Calculated properties

- LaRh2GaSi in I4mm, no. 107: DFT (r2SCAN) real part of the relative permittivity at 633 nm 1.0, imaginary part of the dielectric function at 633 nm 15